First-principles data

Mg3HfPd4 [Im-3m], wavelength: 633, thickness: 10 by GGA-PBEsol -> least plasma energy over polarisations 5.59 eV, reflectance at 633 nm 55 %, plasmonic quality −ε1/ε2 at 633 nm 0.36, lightness L* 78, redness a* 1, yellowness b* 5
HgNb$_{3}$S$_{6}$ [P$\bar{6}$m2, no. 187], wavelength: 555, thickness: 200 by GGA-PBEsol -> least plasma energy over polarisations 2.02 eV, ratio of the second-greatest to the greatest of the three principal plasma energies 1, reflectance at 555 nm 30 %, plasmonic quality −ε1/ε2 at 555 nm 0.00, lightness L* 62, redness a* 10
PtAu2Al6 [P-3m1] by r2SCAN meta-GGA -> least plasma energy over polarisations 6.80 eV, share of sunlight that a flat surface absorbs 23 %, plasmonic quality −ε1/ε2 at 633 nm 3.76, reflectance at 633 nm 87 %, transmittance of daylight through a film 10 nm thick 69 %, contrast of the reflectance between polarisations at 633 nm 2 points
KPt$_{2}$Si$_{2}$ [P4/nmm, no. 129], wavelength: 633, thickness: 10 by r2SCAN meta-GGA -> least plasma energy over polarisations 2.59 eV, ratio of the second-greatest to the greatest of the three principal plasma energies 1, reflectance at 633 nm 68 %, plasmonic quality −ε1/ε2 at 633 nm 0.67, lightness L* 85, redness a* -4
half-Heusler MgCuSn by r2SCAN meta-GGA -> least plasma energy over polarisations 7.10 eV, share of sunlight that a flat surface absorbs 32 %, plasmonic quality −ε1/ε2 at 800 nm 4.29, reflectance at 800 nm 89 %, transmittance of daylight through a film 10 nm thick 69 %, contrast of the reflectance between polarisations at 800 nm 0 points
CaBC$_{5}$ [Amm2, no. 38] by r2SCAN meta-GGA -> least plasma energy over polarisations 2.82 eV, share of sunlight that a flat surface absorbs 47 %, plasmonic quality −ε1/ε2 at 532 nm 0.00, reflectance at 532 nm 23 %, transmittance of daylight through a film 10 nm thick 88 %
KPd$_{2}$Cd$_{2}$ [I4/mmm, no. 139], wavelength: 633, thickness: 10 by r2SCAN meta-GGA -> least plasma energy over polarisations 4.74 eV, reflectance at 633 nm 60 %, plasmonic quality −ε1/ε2 at 633 nm 0.63, lightness L* 80, redness a* -2, yellowness b* 10
MgPd$_{2}$Sn [Fm$\bar{3}$m, no. 225], wavelength: 633, thickness: 10 by GGA-PBEsol -> least plasma energy over polarisations 7.38 eV, ratio of the second-greatest to the greatest of the three principal plasma energies 1, width of the clear window above the lowest plasmon 0.00 eV, reflectance at 633 nm 54 %, plasmonic quality −ε1/ε2 at 633 nm 1.06, lightness L* 58
MoI2F6 [Fmmm] by r2SCAN meta-GGA -> least plasma energy over polarisations 0.32 eV, share of sunlight that a flat surface absorbs 67 %, plasmonic quality −ε1/ε2 at 633 nm 0.00, reflectance at 633 nm 34 %, contrast of the reflectance between polarisations at 633 nm 85 points
YPd2In [Fm-3m], wavelength: 633, thickness: 10 by GGA-PBEsol -> least plasma energy over polarisations 5.78 eV, reflectance at 633 nm 61 %, plasmonic quality −ε1/ε2 at 633 nm 1.02, lightness L* 70, redness a* 18, yellowness b* 20
BaSbTe$_{2}$ [P4/mmm, no. 123], wavelength: 633, thickness: 10 by GGA-PBEsol -> least plasma energy over polarisations 5.26 eV, reflectance at 633 nm 65 %, plasmonic quality −ε1/ε2 at 633 nm 0.74, lightness L* 81, redness a* 2, yellowness b* 11
NaAlSi$_{3}$ [I4mm, no. 107], wavelength: 300, thickness: 10 by GGA-PBEsol -> least plasma energy over polarisations 1.85 eV, ratio of the second-greatest to the greatest of the three principal plasma energies 1, reflectance at 300 nm 73 %, plasmonic quality −ε1/ε2 at 300 nm 1.11, lightness L* 78, redness a* 9
LiCu$_{3}$S$_{8}$ [R$\bar{3}$, no. 148] by r2SCAN meta-GGA -> least plasma energy over polarisations 3.44 eV, share of sunlight that a flat surface absorbs 54 %, plasmonic quality −ε1/ε2 at 633 nm 0.01, reflectance at 633 nm 18 %, transmittance of daylight through a film 10 nm thick 86 %, contrast of the reflectance between polarisations at 633 nm 16 points
cubic CsInI3 [Pm-3m] by r²SCAN+rVV10 -> least plasma energy over polarisations 2.90 eV, share of sunlight that a flat surface absorbs 71 %
Li$_{2}$Ba$_{3}$Ag$_{2}$Au$_{2}$ [I4/mmm, no. 139], wavelength: 530, thickness: 10 by GGA-PBE -> least plasma energy over polarisations 3.54 eV
PtGaSi [Pnma, no. 62], wavelength: 633, thickness: 10 by GGA-PBE -> least plasma energy over polarisations 5.94 eV, reflectance at 633 nm 53 %, plasmonic quality −ε1/ε2 at 633 nm 0.34, lightness L* 75, redness a* 4, yellowness b* 0.00